Simulation summary

## MnB (space group Cmcm)
r²SCAN results
average volume of manganese atoms by Bader partitioning: 8.9 Å^3
average volume of boron atoms by Bader partitioning: 7.8 Å^3

## monoclinic RaCaGdBiO<sub>6</sub> (space group C2/c)
r²SCAN results
average volume of radium atoms by Bader partitioning: 25.0 Å^3
average volume of calcium atoms by Bader partitioning: 13.7 Å^3
average volume of gadolinium atoms by Bader partitioning: 14.3 Å^3
average volume of bismuth atoms by Bader partitioning: 12.5 Å^3
average volume of oxygen atoms by Bader partitioning: 15.1 Å^3

## triclinic SrAgF<sub>6</sub> (space group P-1)
HSE results
magnitude of the largest Ag magnetic moment within atomic spheres: 0.38 μB
magnitude of the largest F magnetic moment within atomic spheres: 0.23 μB

## rhombohedral Na<sub>3</sub>Cr<sub>3</sub>TiS<sub>8</sub> (space group R-3m)
r²SCAN shifted to the HSE06 gap results
long-wavelength refractive index: 2.73
electronic contribution to the dielectric constant: 7.46
refractive index at 589 nm: 2.73
long-wavelength refractive-index anisotropy: 0.468
Δn(589 nm): 0.260
photon energy at which the direct absorption coefficient reaches 1 μm⁻¹: 1.80 eV

## trigonal Ni<sub>2</sub>SbTe (space group P-3m1)
r²SCAN+rVV10 results
average volume per atom: 19.0 Å³/atom

## triclinic CHO (space group P-1)
r²SCAN+rVV10 shifted to the HSE06 gap results
refractive index at 589 nm for light polarized at 46° to b: 1.55
refractive index n at 28° from [100] (λ = 589 nm): 1.80
n (λ = 589 nm, E at 10° to c): 1.91

## monoclinic CsCrV<sub>2</sub>O<sub>7</sub> (space group P2/c)
r²SCAN+U results
average volume of cesium atoms by Bader partitioning: 31.6 Å^3
average volume of chromium atoms by Bader partitioning: 7.7 Å^3
average volume of vanadium atoms by Bader partitioning: 6.6 Å^3
average volume of oxygen atoms by Bader partitioning: 13.4 Å^3

## monoclinic LaGd<sub>3</sub>S<sub>6</sub> (space group P2<sub>1</sub>/m)
r²SCAN shifted to the HSE06 gap results
refractive index n at 8° from [100] (λ = 589 nm): 2.67
n (E ∥ b, λ = 589 nm): 2.70
refractive index n for 589 nm light polarised almost normal to the a–b plane: 2.70